compound  space group  system  theory  hole POP scattering rate at room temperature (undoped crystal) [per ps]  AMSET-predicted Seebeck coefficient α at nh = 10¹⁹ cm⁻³ and T = 300 K [uV/K]
Mg2PoI2  R-3m  temperature: 300, bands: hse06, carriers: holes, doping: 19  AMSET (r2SCAN's bands fitted to HSE06's, with spin-orbit coupling)  63.5  221